## hydroxylated monoclinic HfO2(-111), with 2.3 terminal OH and 2.3 bridging OH per nm², N atom (in C4H11HfN2; bonded to 2 C and Hf, and to Hf of the surface; N-C 1.46 to 1.48 Å, N-Hf 2.15 Å, N-surface Hf 2.27 Å) of the adsorbed product of the step O-Hf(NMe2)3* → O-Hf(NMe2)(NMeCH2)* + HNMe2 (earlier: Hf(NMe2)4 binds at O-H and loses NMe2 as HNMe2), coverage 0.76 per nm²
PBEsol ΔSCF on r2SCAN+rVV10 geometries results
remark: its lab check passed, but had no case like this; the product may have lower forms
core-level N 1s binding energy (from the vacuum level of the adsorbate-free surface, calibrated to one measured line): 403.01 eV

## β-Si3N4(0001) slab terminated by 6.0 NH2 and 6.0 NH per square nanometer of surface, surface N atom (bonded to 2 H and 2 Si; donating 2 H bonds to N; 1.4 Å below the adsorbate-free surface's top heavy atom) beside the adsorbed product of the step N-TaCl4* + NH3 → N-TaCl3(NH2)* + HCl (earlier: TaCl5 binds at N-H and loses Cl as HCl), θ = 0.67 nm⁻²
PBEsol ΔSCF on r2SCAN+rVV10 geometries results
remark: its lab check passed, but had no case like this; the product may have lower forms
core-level N 1s binding energy (from the vacuum level of the adsorbate-free surface, calibrated to one measured line): 402.76 eV
core-level N 1s binding-energy shift (relative to the substrate's own line): 2.21 eV

## Ru(0001)-p(2×2)-O (θ = 1/4, hcp sites), N atom (bonded to 2 C and Si, and to Ru of the surface) of intact adsorbed SiH3(NMe2), θ = 0.99 nm⁻²
r2SCAN ΔSCF on r2SCAN+rVV10 geometries results
remark: its lab check passed, but had no case like this; at best metastable, as a reacted form is lower
core-level N 1s binding energy (from the Fermi level, calibrated to one measured line): 399.07 eV

## Si-terminated bare CoSi2(111) surface (outermost trilayer Si-Co-Si), N atom (bonded to 2 C and Si, and to Si of the surface) of intact adsorbed SiH3(NEt2), θ = 0.91 nm⁻²
RPBE ΔSCF on r2SCAN+rVV10 geometries results
remark: its lab check passed, but had no case like this; at best metastable, as a reacted form is lower
core-level N 1s binding energy (from the Fermi level, calibrated to one measured line): 399.53 eV

## amorphous SiO2 with a surface OH density of 4.1 nm⁻², N atom (in a molecule with no bond to the surface; bonded to 2 C and Si; accepting an H bond from O; one of 2 alike) of intact adsorbed SiH(NMe2)3, θ = 0.69 nm⁻²
r2SCAN ΔSCF on r2SCAN+rVV10 geometries results
remark: its lab check passed, but had no case like this; one small patch, and a learned potential made the glass; the surface is metastable, as it has a lower form
core-level N 1s binding energy (from the vacuum level of the adsorbate-free surface, calibrated to one measured line): 404.35 eV

## AlN(10-10) with one NH2 adsorbed at each top-layer Al site and one H at each top-layer N site, surface N atom (bonded to 2 H and Al, and to Hf of the adsorbate; donating an H bond to N; 0.1 Å above the adsorbate-free surface's top heavy atom) beside the adsorbed product of the step N-H* + Hf(NMe2)4 → N-Hf(NMe2)3* + HNMe2, θ = 1.08 nm⁻²
r2SCAN ΔSCF on r2SCAN+rVV10 geometries results
remark: its lab check passed, but had no case like this; the product may have lower forms
core-level N 1s binding energy (from the vacuum level of the adsorbate-free surface, calibrated to one measured line): 402.26 eV
core-level N 1s binding-energy shift (relative to the substrate's own line): 1.40 eV
initial-state part of the N 1s shift (relative to the substrate's own line): 0.53 eV
final-state (screening) part of the N 1s shift (relative to the substrate's own line): 0.87 eV

## amorphous InGaZnO4 with a surface OH density of 6.9 nm⁻², N atom (in C8H25N4Zr; bonded to 2 C and Zr, and to Ga of the surface) of reacted Zr(NMe2)4 (turned into C8H25N4Zr (with H from the slab, on Ga and O)), θ = 0.86 nm⁻²
r2SCAN ΔSCF on r2SCAN+rVV10 geometries results
remark: its lab check passed, but had no case like this; one small patch, and a learned potential made the glass; the surface is metastable, as it has a lower form; other products may be lower
core-level N 1s binding energy (from the vacuum level of the adsorbate-free surface, calibrated to one measured line): 403.30 eV

## Ir(111), with a quarter layer of O in fcc hollows (2×2), N atom (bonded to 2 C and Ti, and to Ir of the surface; one of 2 alike) of intact adsorbed Ti(NMe2)4, coverage 0.98 per nm²
r2SCAN ΔSCF on r2SCAN+rVV10 geometries results
remark: its lab check passed, but had no case like this; partly dissociated, with a bond stretched by over 18%
core-level N 1s binding energy (from the Fermi level, calibrated to one measured line): 397.68 eV

## SiO2/4H-SiC structure with polar interfaces, added N atom (bonded to 3 C at 1.54 to 1.58 Å; 3.2 Å into the 4H-SiC from the interface at the Si face (0001) of 4H-SiC) at a C vacancy with 3 N in place of 3 Si beside it (charge +2; spin moment 1 μB; 3.7 Å into the 4H-SiC from the interface at the Si face (0001) of 4H-SiC) in a stack
r2SCAN ΔSCF on HSE06 geometries results
remark: atoms' shifts narrowly missed their lab check; one small model of the interface; the mean of any spin-split line; includes a wider rearrangement of the stack; atoms move off their sites
core-level N 1s binding energy (from the valence band maximum of 4H-SiC, calibrated to one measured line): 398.63 eV

## Cl-terminated Si(100)-(2×1) (one Cl per dimer atom), N atom (bonded to 2 Si of the surface) of reacted NF3 (split into N (on Si) and 3 × F (on Si)), θ = 0.85 nm⁻²
HSE06 ΔSCF on r2SCAN+rVV10 geometries results
remark: other products may be lower
core-level N 1s binding energy (from the vacuum level of the adsorbate-free surface, calibrated to one measured line): 401.30 eV

## α-Al2O3 (0001) (hydroxylated, bridging OH: 15.3 nm⁻²), N atom (in C6H18N3Zr; bonded to 2 C and Zr; one of 3 alike) of the adsorbed product of the step O-H* + Zr(NMe2)4 → O-Zr(NMe2)3* + HNMe2, θ = 0.73 nm⁻²
HSE06 ΔSCF on r2SCAN+rVV10 geometries results
remark: its lab check passed, but had no case like this; the product may have lower forms
core-level N 1s binding energy (from the vacuum level of the adsorbate-free surface, calibrated to one measured line): 401.38 eV

## pristine molybdenum (110) substrate, N atom (bonded to O, and to 3 Mo of the surface) of intact adsorbed NO, θ = 0.89 nm⁻²
r2SCAN ΔSCF on r2SCAN+rVV10 geometries results
core-level N 1s binding energy (from the Fermi level, calibrated to one measured line): 398.04 eV

## bare TiN(111), ending in Ti
PBEsol ΔSCF on r2SCAN+rVV10 geometries results
remark: its lab check passed, but had no case like this
core-level N 1s binding energy (interior line, in the bulk, from the Fermi level, calibrated to one measured line): 397.43 eV

## bare Cu(111), N atom (in C6H15InN; bonded to 3 C, and to Cu of the surface) of reacted (3-dimethylaminopropyl)dimethylindium (split into C6H15InN (on Cu) and CH3 (on Cu)), coverage 1.14 per nm²
PBEsol ΔSCF on r2SCAN+rVV10 geometries results
remark: its lab check passed, but had no case like this; other products may be lower
core-level N 1s binding energy (from the Fermi level, calibrated to one measured line): 399.91 eV

## TiSi2(001) (Strukturbericht C54, clean surface), N atom (in N2; bonded to N, and to Ti of the surface) of reacted N2O (split into N2 (on Ti) and O (on Si and Ti)), θ = 0.64 nm⁻²
r2SCAN ΔSCF on r2SCAN+rVV10 geometries results
remark: its lab check passed, but had no case like this; the thin slab distorts; the surface is metastable, as it has a lower form; other products may be lower
core-level N 1s binding energy (from the Fermi level, calibrated to one measured line): 400.02 eV

## bare Rh(111), N atom (in C2H6N; bonded to 2 C, and to 2 Rh of the surface) of reacted Sn(NMe2)4 (split into C6H18N3Sn (on Rh) and C2H6N (on Rh)), coverage 1.01 per nm²
PBEsol ΔSCF on r2SCAN+rVV10 geometries results
remark: its lab check passed, but had no case like this; other products may be lower
core-level N 1s binding energy (from the Fermi level, calibrated to one measured line): 398.67 eV